Calculated properties

Crystal	Symmetry	System	Method	Remark	Result
single quintuple layer of GaInS3 in the α-In2Se3 type with S-Ga-S-In-S atomic sheets from the bottom	-	coherent P reversal, clamped lattice, initial state: fourfold metal bottom, sixfold top, s = path length in all-atom coordinates, polar form = fourfold metal below	r²SCAN+rVV10	not checked against measurements	energy relative to the starting structure at path length s = 0.32 Å 12.8 meV per 5-atom cell; energy relative to the starting structure at path length s = 0.65 Å 46.0 meV per 5-atom cell; energy relative to the starting structure at path length s = 0.98 Å 93.6 meV per 5-atom cell; energy relative to the starting structure at path length s = 1.31 Å 152.1 meV per 5-atom cell; energy relative to the starting structure at path length s = 1.64 Å 220.5 meV per 5-atom cell; energy relative to the starting structure at path length s = 1.95 Å 295.5 meV per 5-atom cell
single Co adatom on Cu(100) with 0.25 ML Ge substituted into the top layer	-	-	transition-state theory on r²SCAN+rVV10	not checked against measurements; the adatom is metastable, as it's lower once it enters or rearranges the surface; the added element's arrangement is assumed	per-path rate constant for hopping in the lowest-barrier direction at 25 °C 8.1 s⁻¹; per-path rate constant for hopping in the lowest-barrier direction at 100 °C 1900 s⁻¹; per-path rate constant for hopping in the lowest-barrier direction at 250 °C 920000 s⁻¹; per-path rate constant for hopping in the lowest-barrier direction at 400 °C 2.9e+07 s⁻¹
Si2N2O	No. 36	complex of substitutional Al on the Si site and substitutional Al on the Si site, ground-state configuration in each charge state	r2SCAN	the supercell may bias an open shell's anisotropy; not checked against measurements	min eig(P_ij), elastic dipole tensor, q = -1, E_F − E_VBM = 0 (positive for expansion) 7.9 eV; intermediate principal value of the elastic dipole tensor (positive = expansive) for charge state -1, Fermi level at the VBM 14.9 eV; P_max(q = -1, E_F = E_VBM), largest eigenvalue of the elastic dipole tensor (positive = expansion) 17.5 eV
the reaction Mo(C6H6)2* → Mo(C6H6)* + C6H6* on Mo(110) precovered with 9.1 NH per nm²	-	1.75 nm² cell	harmonic transition-state theory on RPBE//rev-vdW-DF2	the layer has a lower arrangement that the search missed; the barrier may be too high, as the path starts above the reactants' lowest state; the saddle has no imaginary mode on a rigid slab; any barrier to entering the layer is left out; DFT didn't follow the whole path; may be too fast, as any rise to the separated fragments isn't counted	log10 γ (reaction probability per gas-phase collision with the surface, no blocking by the layer, 300 °C) -22.9
precursor complex in the gas-phase ligand metathesis of RuF5 with SiH(CH3)3 giving RuHF4 and SiF(CH3)3	-	multiplicity = 4	PW6B95-D3(BJ)//ωB97X-D3(BJ)	not checked against measurements	relative enthalpy at 298 K (vs. separated reactants) -123.3 kJ mol⁻¹
amorphous SiO2 capped with amorphous Al2O3	-	Al atom (bonded to 4 O at 1.75 to 1.91 Å; 3.1 Å from the defect's centre; 1.8 Å into the amorphous Al2O3 from the interface) at an O vacancy with added 2 H (charge +4; 2.0 Å into the amorphous Al2O3 from the interface) in a stack	PBEsol ΔSCF on HSE06 geometries	atoms' shifts narrowly missed their lab check; one small model of the interface; includes a wider rearrangement of the stack; an unsure alignment; atoms move off their sites; the passivant doesn't stay bonded at the defect; the frozen core made Al's shifts 12% off in test molecules	Al 2p binding energy shift relative to the average inside the defect-free amorphous Al2O3 2.75 eV; aluminum 2p chemical shift excluding final-state screening, referred to the average photoemission line inside the amorphous Al2O3 film without the defect 2.68 eV; final-state shift ΔE_FS(Al 2p) vs. the mean line inside a-Al2O3 without the defect 0.07 eV
4H-SiC	P63mc	Ga on Si's site next to Mg on Si's site, 4H polytype, charge -1, spin 1, on the hexagonal site of Si and the quasi-cubic site of Si, about C1 symmetry, nucleus: C with 2 Si at 1.81 to 1.82 Å, 1 Ga at 1.98 Å and 1 Mg at 2.11 Å, with the most spin	HSE06	the ground state is unsure	smallest-magnitude principal value of the ¹³C hyperfine tensor -2.47 MHz; intermediate-magnitude principal value of the ¹³C hyperfine tensor -4.06 MHz; principal ¹³C hyperfine coupling constant of largest magnitude 75.7 MHz; core-polarization contribution to the ¹³C isotropic hyperfine coupling constant -31.2 MHz
non-crystalline In-Zn oxide of metal composition In:Zn = 1:3	-	O atom (bonded to 2 In and 2 Zn at 1.89 to 2.19 Å), quenched structure 6, no defects	r²SCAN with semicore states	such values missed their lab check; a learned potential made the glass	¹⁷O NMR quadrupolar coupling parameter C_Q 0.64 MHz
alpha-Al2O3	-	complex of substitutional Ge on the Al site and substitutional C on the O site, charge 0, C1 symmetry, local vibrational mode: the only one	PBEsol at r²SCAN's lattice	its lab check passed, but had no case like this	mode frequency (harmonic) 967 cm^-1
initially bare α-MoO3(010), after adsorbing 1.5 HBr per nm²	-	reaction HBr(g) → HBr(surface, split or whole), 1.29 nm² cell	HSE06//r²SCAN+rVV10	not checked against measurements; the slab may be too thin	mean energy of reaction for building up this coverage from zero 0.00 eV
diamond(100)-(2×1), with one H on each dimer atom, after replacing 15.8 H per nm² by Br	-	reaction H(surface) + HBr(g) → Br(surface) + H2(g), lateral cell area of 1.01 nm²	RPBE//r²SCAN+rVV10	r2SCAN+rVV10 missed its lab check on metals; a rebuilt layer, which a real surface needn't reach	mean energy of reaction for building up this coverage from zero 2.39 eV; mean energy of reaction for raising the coverage from 11.9 per nm² to this value 3.87 eV
chlorine-doped GaAs (F-43m) with a dopant concentration of 6.9×10²⁰ atoms/cm³ (3.12% of the arsenic replaced)	-	periodically repeated neutral impurities of C_2v symmetry, r2SCAN lattice of the pure host, spin-orbit coupling not included	HSE06 on r²SCAN geometries	not checked against measurements	computed bandgap of the undoped material 1.304 eV